Q: What does r2SCAN+rVV10 give for the reaction O-H* + MoCl5 → O-MoCl4* + HCl at a full inhibitor layer of (dimethylamino)dimethyl(3,3,3-trifluoropropyl)silane (bound by SiMe2(C2H4CF3)(NMe2) + H* → SiC5H10F3* + C2H7N; 2.1 per nm²), less one molecule per cell, on non-crystalline SiO2 with 4.1 surface OH groups per square nanometer (1.45 nm² cell) (remark: one patch of a glass that a learned potential made; the slab has a lower form)?
A: The reacting H-Cl distance at the transition state is 1.47 Å, the reacting Mo-O distance at the transition state is 2.03 Å, the reacting O-H distance at the transition state is 1.32 Å and the reacting Mo-Cl distance at the transition state is 2.66 Å.